{"formula": "hydroxylated α-cristobalite SiO2(101) (single silanols, 4.9 OH/nm²)", "case": "band of the Si-O stretch of OH bonded to Si (mixed with the bend of OH bonded to Si; motion of the slab's own bonds; 5 modes per cell) at the reacting site before the step O-SiMe3* + MoO2Cl2 → O-MoO2Cl* + SiMe3Cl (earlier: SiMe3(NMe2) binds at O-H and loses NMe2 as HNMe2), lateral cell size 1.6 nm²", "xc": "r²SCAN+rVV10", "average length of the stretching bonds [Å]": 1.629, "interatomic force constant along the bond axis, from the Cartesian Hessian [eV/Å²]": 26.4, "weight of the assigned motion in the band [%]": 52}